Computed values

the product complex of the gas-phase ligand exchange TiF4 + In(CH3)3 → Ti(CH3)F3 + In(CH3)2F, singlet; ωB97X-D3(BJ); Ti-F distance (bond that the reaction breaks): 1.99 Å; Ti-F Mayer bond order (bond that the reaction breaks): 0.48; In-C distance (bond that the reaction breaks): 4.21 Å; In-C Mayer bond order (bond that the reaction breaks): 0.00; Ti-C distance (bond that the reaction forms): 2.04 Å; Ti-C Mayer bond order (bond that the reaction forms): 1.18